Computed values

Zn4Se2I3Br (Pmm2); HSE06+D3; theoretical energy band gap 3.0 eV